DFT results

Ga₄Ir₄LaCa (P4/mmm) was studied in r²SCAN, where its electric field gradient V_zz at Ir equals 19.1 ×10²¹ V/m², its Ir quadrupolar asymmetry parameter η_Q equals 0.02, its absolute value of the nuclear quadrupole coupling constant of iridium equals 378 MHz and its highest NQR transition frequency for Ir equals 189 MHz.
Within r2SCAN+rVV10, C₁₂H₉AuCl₃N₃ (P1̄) is found to have an electric field gradient V_zz at Au of -17.6 ×10²¹ V/m², an Au quadrupolar asymmetry parameter η_Q of 0.05, an absolute value of the nuclear quadrupole coupling constant of gold of 232 MHz and a highest NQR transition frequency for Au of 116 MHz.
Within r²SCAN, BaPt2In2 (C2/c) is found to have an electric field gradient V_zz at Pt of 24.3 ×10²¹ V/m² and a Pt quadrupolar asymmetry parameter η_Q of 0.14.
CrNi14Ir (Amm2) was studied in r²SCAN, where its electric field gradient V_zz at Ir equals 10.8 ×10²¹ V/m² and its Ir quadrupolar asymmetry parameter η_Q equals 0.18.
Sn₈IrSr₂ (P4/mmm) was studied in r²SCAN, where its electric field gradient V_zz at Ir equals 2.80 ×10²¹ V/m² and its Ir quadrupolar asymmetry parameter η_Q equals 0.00.
Within r²SCAN, AgPtPdFe (P4mm) is found to have an electric field gradient V_zz at Pt of 5.46 ×10²¹ V/m², a Pt quadrupolar asymmetry parameter η_Q of 0.00 and an electric field gradient V_zz at Ag of -0.75 ×10²¹ V/m².
SnNpHgCl₆ (P312) was studied in r2SCAN+rVV10, where its electric field gradient V_zz at Hg equals -0.89 ×10²¹ V/m², its Hg quadrupolar asymmetry parameter η_Q equals 0.00, its absolute value of the nuclear quadrupole coupling constant of mercury equals 8.30 MHz, its highest NQR transition frequency for Hg equals 4.15 MHz and its electric field gradient V_zz at Sn equals 1.24 ×10²¹ V/m².
PdIrLa₃ (C2/m) was studied in r²SCAN, where its electric field gradient V_zz at Ir equals -11.3 ×10²¹ V/m², its Ir quadrupolar asymmetry parameter η_Q equals 0.74, its absolute value of the nuclear quadrupole coupling constant of iridium equals 223 MHz and its highest NQR transition frequency for Ir equals 121 MHz.
Within r²SCAN, Pt₄Ni₃Nb (I4/mmm) is found to have an electric field gradient V_zz at Pt of 8.53 ×10²¹ V/m² and a Pt quadrupolar asymmetry parameter η_Q of 0.45.
PtAg6Au12 (R-3) was studied in r²SCAN, where its electric field gradient V_zz at Pt equals 4.17 ×10²¹ V/m² and its Pt quadrupolar asymmetry parameter η_Q equals 0.00.
Within r2SCAN+rVV10, Bi₂AuSr₂ (C2/m) is found to have an electric field gradient V_zz at Au of 25.2 ×10²¹ V/m², an Au quadrupolar asymmetry parameter η_Q of 0.28, an absolute value of the nuclear quadrupole coupling constant of gold of 333 MHz and a highest NQR transition frequency for Au of 169 MHz.
Within r²SCAN, CaLa2Ir2 (P4/mbm) is found to have an electric field gradient V_zz at Ir of 7.24 ×10²¹ V/m², an Ir quadrupolar asymmetry parameter η_Q of 0.67, an absolute value of the nuclear quadrupole coupling constant of iridium of 143 MHz and a highest NQR transition frequency for Ir of 76.6 MHz.
Within r2SCAN+rVV10, AuTl₂AsS₄ (P2₁/m) is found to have an electric field gradient V_zz at Au of -51.0 ×10²¹ V/m², an Au quadrupolar asymmetry parameter η_Q of 0.45, an absolute value of the nuclear quadrupole coupling constant of gold of 674 MHz and a highest NQR transition frequency for Au of 348 MHz.
MnAg3Au4 (I4/mmm) was studied in r²SCAN, where its electric field gradient V_zz at Au equals 4.15 ×10²¹ V/m² and its Au quadrupolar asymmetry parameter η_Q equals 0.82.
Ir₂FeCr (P4/mmm) was studied in r²SCAN, where its electric field gradient V_zz at Ir equals 9.98 ×10²¹ V/m², its Ir quadrupolar asymmetry parameter η_Q equals 0.00, its absolute value of the nuclear quadrupole coupling constant of iridium equals 197 MHz and its highest NQR transition frequency for Ir equals 98.4 MHz.
Within r²SCAN, ScAuAl (Pnma) is found to have an electric field gradient V_zz at Au of 15.8 ×10²¹ V/m² and an Au quadrupolar asymmetry parameter η_Q of 0.29.
IrRuV₂ (Cmcm) was studied in r²SCAN, where its electric field gradient V_zz at Ru equals -1.96 ×10²¹ V/m².
Within r²SCAN, Mg₂La₆Ca (C2/m) is found to have an electric field gradient V_zz at Ca of 1.08 ×10²¹ V/m², a Ca quadrupolar asymmetry parameter η_Q of 0.47, an absolute value of the nuclear quadrupole coupling constant of calcium of 1.06 MHz, a highest NQR transition frequency for Ca of 0.222 MHz, an electric field gradient V_zz at Mg of -0.16 ×10²¹ V/m² and a Mg quadrupolar asymmetry parameter η_Q of 0.53.
IrAuAc₂O₈ (P1̄) was studied in r²SCAN, where its electric field gradient V_zz at Ir equals 18.6 ×10²¹ V/m², its Ir quadrupolar asymmetry parameter η_Q equals 0.61, its absolute value of the nuclear quadrupole coupling constant of iridium equals 367 MHz and its highest NQR transition frequency for Ir equals 194 MHz.
Y2AgAuS4 (P-6m2) was studied in r2SCAN+rVV10, where its electric field gradient V_zz at Au equals -48.3 ×10²¹ V/m² and its Au quadrupolar asymmetry parameter η_Q equals 0.00.
Within r2SCAN+U, PuHgCs₂Br₆ (Pmmn) is found to have an electric field gradient V_zz at Hg of 3.07 ×10²¹ V/m² and a Hg quadrupolar asymmetry parameter η_Q of 0.59.
Within r²SCAN, AlCa₂Ba (P4/mmm) is found to have an electric field gradient V_zz at Al of -1.05 ×10²¹ V/m², an absolute value of the nuclear quadrupole coupling constant of aluminum of 3.74 MHz and a highest NQR transition frequency for Al of 1.12 MHz.
AuCs₄ICl₂ (I4/mmm) was studied in r2SCAN+rVV10, where its electric field gradient V_zz at Au equals 0.196 ×10²¹ V/m², its Au quadrupolar asymmetry parameter η_Q equals 0.00, its absolute value of the nuclear quadrupole coupling constant of gold equals 2.60 MHz and its highest NQR transition frequency for Au equals 1.30 MHz.
Within r²SCAN, δ-SnAu (P6₃/mmc) is found to have an electric field gradient V_zz at Au of -10.9 ×10²¹ V/m², an Au quadrupolar asymmetry parameter η_Q of 0.00, an absolute value of the nuclear quadrupole coupling constant of gold of 144 MHz and a highest NQR transition frequency for Au of 71.8 MHz.
Within r²SCAN, ZnBa₄N (I4₁/a) is found to have an electric field gradient V_zz at Ba of -17.0 ×10²¹ V/m², a Ba quadrupolar asymmetry parameter η_Q of 0.67, an absolute value of the nuclear quadrupole coupling constant of barium of 96.9 MHz, a highest NQR transition frequency for Ba of 51.9 MHz, an electric field gradient V_zz at Zn of -1.81 ×10²¹ V/m² and a Zn quadrupolar asymmetry parameter η_Q of 0.00.
Within r2SCAN+rVV10, Au₂CsAsSe₄ (I222) is found to have an electric field gradient V_zz at Au of -43.2 ×10²¹ V/m² and an Au quadrupolar asymmetry parameter η_Q of 0.28.
Within r²SCAN, PtTi (P2₁/m) is found to have an electric field gradient V_zz at Pt of 2.78 ×10²¹ V/m² and a Pt quadrupolar asymmetry parameter η_Q of 0.29.
PtPd₉Y₂ (P4/mmm) was studied in r²SCAN, where its electric field gradient V_zz at Pt equals -8.16 ×10²¹ V/m² and its Pt quadrupolar asymmetry parameter η_Q equals 0.00.
AuBa₂At (R3̄m) was studied in r2SCAN+rVV10, where its electric field gradient V_zz at Au equals -1.19 ×10²¹ V/m² and its Au quadrupolar asymmetry parameter η_Q equals 0.00.
Within r²SCAN, In₃AuAgIrY₃ (P6̄) is found to have an electric field gradient V_zz at Au of 32.1 ×10²¹ V/m², an Au quadrupolar asymmetry parameter η_Q of 0.00, an absolute value of the nuclear quadrupole coupling constant of gold of 425 MHz and a highest NQR transition frequency for Au of 213 MHz.
Within r²SCAN, AgPt₂Ti₂ (P4/mbm) is found to have an electric field gradient V_zz at Pt of -4.33 ×10²¹ V/m² and a Pt quadrupolar asymmetry parameter η_Q of 0.21.
Sc11Pt4Au9 (Cmmm) was studied in r²SCAN, where its electric field gradient V_zz at Pt equals 20.7 ×10²¹ V/m² and its Pt quadrupolar asymmetry parameter η_Q equals 0.15.